Computed values

crystal	space group	case	theory	remark	result
Ti5Nb	Amm2	(010) surface, 9.8 Å film	r2SCAN+D3(BJ)-ATM	-	electron work function 3.34 eV
zirconium tin platinum selenide (ZrSn2PtSe8)	C2	2D sheet, 2 layers thick	BEEF-vdW	doubtful	electron effective mass 0.88 m0
Ca3SiO	Pm-3m	neutral V(Si) center, calculated in a cell of 40 atoms	r2SCAN	doubtful: the moment doesn't fit the electron count, so bands are partly filled on this k-mesh	total magnetic moment per cell 1.844 Bohr magnetons; largest atomic spin magnetic moment 0.033 Bohr magnetons
In4Se3S	P6_3mc	As(S) center, 1 of 6 replaced	DD-r2SCANH	doubtful	total magnetic moment per cell 0.997 Bohr magnetons
iron palladium boride (Fe2PdB2)	P4/mbm	-	revTPSS	-	near-Fermi-level density of states (DOS, window half-width ≈ 0.4 eV) 0.638 states/eV per atom; spin polarization around the Fermi energy -31.65 %; largest atomic spin magnetic moment 2.172 Bohr magnetons
AsSb3P2	Cm	-	rev-vdW-DF2	-	ΔHf 0.09 eV per atom
cesium rubidium magnesium bromide (CsRb2MgBr5)	Immm	-	PBEsol	-	electron effective mass 0.35 m0
intermetallic La2Pd3NiGa2	P3m1	neutral Ni(Ga) center (next to 3 Ni and 3 Pd), calculated in a cell of 32 atoms	r2SCAN+rVV10	-	near-Fermi-level density of states (DOS, window half-width ≈ 0.4 eV) 0.548 states/eV per atom
CoAsO4	Pnc2	Ge(As) center, 1 of 4 replaced	PBEsol	-	total magnetic moment per cell 1 Bohr magnetons; largest atomic spin magnetic moment 0.259 Bohr magnetons
AlGa2In3P4Sb2	Cm	-	HSE06	doubtful: it includes the strain energy of another functional's geometry	mixing energy relative to In5AlP4Sb2 and Ga5AlP4Sb2 in the Cm structure 24.20 meV per atom
AgBiF5	C2/c	Cu substituting for Ag, 1 in 4	PBEsol	doubtful	near-Fermi-level density of states (DOS, window half-width ≈ 0.4 eV) 0.185 states/eV per atom; total magnetic moment per cell 0.017 Bohr magnetons; largest atomic spin magnetic moment 0.515 Bohr magnetons
RhNi2Al3	P4/mmm	-	r2SCAN+rVV10	-	cell volume per atom 12.2 Å³/atom
intermetallic SrAu2In	P6_3/mmc	-	r2SCAN-L	-	near-Fermi-level density of states (DOS, window half-width ≈ 0.2 eV) 0.472 states/eV per atom
intermetallic Ca5Pt2	P-1	Sc(Ca) center (10-fold site), 1 of 20 replaced	vdW-DF3-opt2	doubtful: it includes the strain energy of another functional's geometry	ΔE_sub 0.30 eV
KP2BiS6	P2_1	neutral V(Bi) center, calculated in a cell of 40 atoms	HSE06	-	average nearest-neighbor outward relaxation at the defect site 0.082 Å; displacement d_max of the most displaced host atom 1.115 Å
lanthanum iron silicide (LaFe2Si)	R3m	(11-20) facet, slab thickness = 7.8 Å	HSE06	doubtful	electron work function 3.61 eV
CoPt2Ni3	P3m1	-	r2SCAN	without LO-TO splitting	ω_max(Γ) 263 cm-1
intermetallic Rh2CoAl	Fm-3m	-	OFR2	doubtful: it includes the strain energy of another functional's geometry	ΔHf -0.46 eV per atom
In3Ga3STe5	Cm	sheet, 1 layer	PET-OMat-S+D3(BJ) (machine-learned potential)	-	ΔHf -0.25 eV per atom
intermetallic Mg12AuIn3	P4/mmm	-	WC	-	near-Fermi-level density of states (DOS, window half-width ≈ 0.4 eV) 0.423 states/eV per atom
intermetallic MgNb2Ir2	P4/mbm	(100) facet, slab thickness = 15.3 Å	HSE06	-	electron work function 4.10 eV
intermetallic Ba3SrMg4	P4/mmm	neutral Ba(Mg) center (14-fold site), calculated in a cell of 32 atoms	HSEsol	-	near-Fermi-level density of states (DOS, window half-width ≈ 0.4 eV) 0.848 states/eV per atom
intermetallic Ta3Nb3Pt2	R32	-	SOGGA	-	computed band gap 0.00 eV
Ti4GaGeN2	P-6m2	Pb substituting for Ga, 1 in 4	v2-sregTM	-	near-Fermi-level density of states (DOS, window half-width ≈ 0.4 eV) 0.522 states/eV per atom